Task: estimate the HSE06 result for Sn3TeSeI2 (space group Cm, monoclinic).
Answer: average distance d_avg from Se to the 5 nearest atoms 2.981 Å and average distance d_avg from Te to the 5 nearest atoms 3.117 Å

Task: estimate the r²SCAN result for Ba2Ag5BiSe6 (space group C2/m, monoclinic).
Answer: average distance d_avg from Se to the 5 nearest atoms 2.902 Å

Q: What does r²SCAN+D3(BJ) give for ordered Ti3Te1.5Se0.5 (space group Amm2, orthorhombic)?
A: The average distance d_avg from Se to the 5 nearest atoms is 2.618 Å.

Q: What does HSE06 give for ScCuSSe (space group C2/m, monoclinic)?
A: The average distance d_avg from Se to the 5 nearest atoms is 2.621 Å.

Q: What does HSE06 give for BaAgBiSe3 (space group P21/m, monoclinic)?
A: The average distance d_avg from Se to the 5 nearest atoms is 3.035 Å.